DFT results

CaBi2Te4 (R-3m); r2SCAN, of the electrons alone, at long wavelengths; birefringence magnitude 0.650; refractive index 3.729
KLiLaTaO5 (P4/nmm); r2SCAN, of the electrons alone, at long wavelengths; birefringence magnitude 0.056; refractive index 1.861
Cs2HfWB2O9 (C222_1); r2SCAN, of the electrons alone, at long wavelengths; birefringence magnitude 0.021; refractive index 1.641
α-GdB3O6; HSE06, on the structure from r2SCAN, of the electrons alone, at long wavelengths; birefringence magnitude 0.087; refractive index 1.755
VO2F (Cmcm); r2SCAN+U, of the electrons alone, at long wavelengths; birefringence magnitude 0.761; refractive index 1.956
ZnAl2SnN4 (I-42m); r2SCAN, of the electrons alone, at long wavelengths; birefringence magnitude 0.007; refractive index 2.308
Hf2TiO6 (Pbcn); r2SCAN, of the electrons alone, at long wavelengths; birefringence magnitude 0.099; refractive index 2.242
Si2O3 (P-62c); r2SCAN, of the electrons alone, at long wavelengths; birefringence magnitude 0.047; refractive index 1.623 [experiment: Si2O3 (phase not stated): refractive index 1.55 (film, at 550 nm, substrate at 303 K)]
LaNbO4 (Cmc2_1); r2SCANh, of the electrons alone, at long wavelengths; birefringence magnitude 0.077; refractive index 2.172 [experiment: LaNbO4 (C2/c): refractive index 2.2 (at 589 nm, greatest principal value)]
K2Hf3O6(O2) (P2_1/m); r2SCAN0, of the electrons alone, at long wavelengths; birefringence magnitude 0.104; refractive index 1.751
Li2TiS3 (C2/c); r2SCAN, of the electrons alone, at long wavelengths; birefringence magnitude 0.671; refractive index 3.010
ZnTiMoO6 (Pbcn); r2SCANh, of the electrons alone, at long wavelengths; birefringence magnitude 0.205; refractive index 2.327
HfP2O6 (Pa-3); r2SCAN, of the electrons alone, at long wavelengths; birefringence magnitude 0.000; refractive index 1.723
SrW2O6 (C2/m); HSE06, on the structure from r2SCAN+U, of the electrons alone, at long wavelengths; birefringence magnitude 0.553; refractive index 2.072
BaTa2O6 (Fm-3m); r2SCAN, of the electrons alone, at long wavelengths; birefringence magnitude 0.006; refractive index 2.243
Bi2SnTe4 (R-3m); r2SCAN, of the electrons alone, at long wavelengths; birefringence magnitude 0.889; refractive index 5.531
InGeSiP (Cc); r2SCAN, of the electrons alone, at long wavelengths; birefringence magnitude 0.262; refractive index 3.659
SiO2 (R32); r2SCAN, of the electrons alone, at long wavelengths; birefringence magnitude 0.015; refractive index 1.429 [experiment: SiO2 (amorphous, fused silica): refractive index 1.45 (visible); SiO2 (phase not stated): size of the birefringence 0.009]
ordered In0.125Al0.875N (Cm); r2SCANh, of the electrons alone, at long wavelengths; birefringence magnitude 0.042; refractive index 2.085
AuAlTe2 (I-42d); HSE06+D3, of the electrons alone, at long wavelengths; birefringence magnitude 0.035; refractive index 3.036
AlCrV2O8 (C2/m); HSE06, on the structure from r2SCAN+U, of the electrons alone, at long wavelengths; birefringence magnitude 0.063; refractive index 2.048
stolzite (PbWO4); r2SCANh, of the electrons alone, at long wavelengths; birefringence magnitude 0.056; refractive index 2.094 [experiment: size of the birefringence 0.08 (stolzite, at 589 nm), refractive index 2.3 (single crystal)]
Ag2ZnSnTeS3 (Cm); r2SCAN, of the electrons alone, at long wavelengths; birefringence magnitude 0.050; refractive index 2.836
CaHgO2 (R-3m); r2SCAN0, of the electrons alone, at long wavelengths; birefringence magnitude 0.239; refractive index 1.882